Task: estimate the GGA-PBEsol result for Mg3HgSe4 (Pm).
Answer: cell volume per atom 27 Å^3/atom